Computed values

Formula & Space group & System & Theory & E$_{form}$ [eV/atom] \\
\hline
LuCo$_{0.25}$V$_{0.75}$O$_{3}$ & Pnma & randomly mixed alloy & r2SCAN+U & -3.11 \\
C$_{13}$H$_{12}$Br$_{2}$N$_{4}$OPb & P$\bar{1}$ & - & r2SCAN+rVV10 & -0.14 \\
MnV2Cl6 & C2/m & - & r2SCAN+U+rVV10 & -1.63 \\
YInO3 & P63cm & - & r2SCAN meta-GGA & -2.86 \\
Pd$_{2}$Te$_{3}$ & R$\bar{3}$m & - & r2SCAN+rVV10 & -0.31 \\
GdHBrCl & P$\bar{3}$m1 & - & r2SCAN+rVV10 & -1.91 \\
SnMn$_{2}$S$_{4}$ & Cmmm & - & r2SCAN meta-GGA & -0.83 \\
Rh$_{4}$Si$_{5}$ & P2$_{1}$/m & - & r2SCAN meta-GGA & -0.76 \\
Cu2CdSiSe2.5S1.5 & Pmn21 & random alloy & r2SCAN meta-GGA & -0.53 \\
chalcopyrite copper gallium sulfide & - & - & r2SCAN meta-GGA & -0.71 \\
Rh$_{2}$CrSe$_{4}$ & C2/m & - & r2SCAN meta-GGA & -0.56 \\
BiAuCu & P$\bar{3}$m1 & - & r2SCAN+rVV10 & 0.05 \\